First-principles data

Ba$_{2}$Bi$_{2}$Se$_{5}$ (space group No. 164), neutral missing barium atom (V$_{\mathrm{Ba}}$), supercell size: 36 atoms by LC-ωPBE (remark: doubtful) -> computed largest eigenvalue gap in the neighborhood of the Fermi level 2.955 eV